DFT results

Crystal  Case  Functional  Remark  Result
nitrogen-containing SiO$_2$ on the ±(0001) surfaces of 4H-SiC  Si atom (bonded to 1 H at 1.74 Å and 4 C at 1.90 to 1.98 Å; bonded to the added H; 3.2 Å into the 4H-SiC from the interface at the Si face (0001) of 4H-SiC) at interstitial H (charge -1; 2.5 Å into the 4H-SiC from the interface at the Si face (0001) of 4H-SiC) in a stack  r²SCAN ΔSCF on HSE06 geometries  atoms' shifts narrowly missed their lab check; one small model of the interface; the frozen core made Si's shifts 12% too large in test molecules  Si 2p CLS vs. the mean BE inside defect-free 4H-SiC -0.46 eV
SiO$_2$ on Si(001), 1.5% biaxial tensile strain  Si atom (bonded to 3 Si at 2.36 to 2.49 Å; 2.1 Å from the defect's centre; 8.6 Å into the Si from the interface) at a Si vacancy (charge 0; 7.6 Å into the Si from the interface) in a stack  r²SCAN ΔSCF on HSE06 geometries  atoms' shifts narrowly missed their lab check; one small model of the interface; the frozen core made Si's shifts 12% too large in test molecules  Si 2p core-level shift relative to the mean binding energy inside defect-free Si -0.04 eV